{"formula": "HgCd3Se2Te2", "sg": "R3m", "xc": "SOGGA", "enthalpy of formation [eV per atom]": -0.34}
{"formula": "Gd2Zn2Cu", "sg": "C2/m", "xc": "PET-OMat-S (machine-learned potential)", "enthalpy of formation [eV per atom]": -0.31}
{"formula": "SrMg2Au2Al2", "sg": "R-3m", "xc": "GGA-PBEsol", "enthalpy of formation [eV per atom]": -0.46}
{"formula": "Ta2Ag3", "sg": "I4/mmm", "xc": "OFR2", "enthalpy of formation [eV per atom]": 0.30}
{"formula": "Ga4P3As", "sg": "R3m", "xc": "GGA-PBEsol", "enthalpy of formation [eV per atom]": -0.38}
{"formula": "NiCu4", "sg": "I4/mmm", "xc": "MS0", "remark": "doubtful: it includes the strain energy of another functional's geometry", "enthalpy of formation [eV per atom]": 0.03}
{"formula": "La6GdSe8", "sg": "Fm-3m", "xc": "r²SCAN", "enthalpy of formation [eV per atom]": -2.26}
{"formula": "SmAgAuGa2", "sg": "P4/nmm", "xc": "r²SCAN", "enthalpy of formation [eV per atom]": -0.50}
{"formula": "CoPt2Ni", "sg": "P4/mmm", "xc": "DFT-LDA", "remark": "doubtful: it includes the strain energy of another functional's geometry", "enthalpy of formation [eV per atom]": -0.06}
{"formula": "Sc4GaSeS2", "sg": "P2/m", "xc": "DFT-LDA", "remark": "doubtful: it includes the strain energy of another functional's geometry", "enthalpy of formation [eV per atom]": -1.62}
{"formula": "BeCd2SSe2", "sg": "Cm", "xc": "r²SCAN", "enthalpy of formation [eV per atom]": -0.83}
{"formula": "BaAg2SiS3Se", "sg": "P21", "xc": "MACE-MPA-0 (machine-learned potential)", "enthalpy of formation [eV per atom]": -0.87}
{"formula": "HfZr2Co9", "sg": "R-3m", "xc": "r²SCAN", "enthalpy of formation [eV per atom]": -0.06}
{"formula": "Cs2Ca2H2Cl3F", "sg": "Cmcm", "xc": "TM", "remark": "doubtful: it includes the strain energy of another functional's geometry", "enthalpy of formation [eV per atom]": -1.95}
{"formula": "Zr5W3", "sg": "P4/mmm", "xc": "DFT-LDA", "remark": "doubtful: it includes the strain energy of another functional's geometry", "enthalpy of formation [eV per atom]": 0.17}
{"formula": "SrHgF4", "sg": "Cmcm", "xc": "GGA-PBEsol", "enthalpy of formation [eV per atom]": -2.55}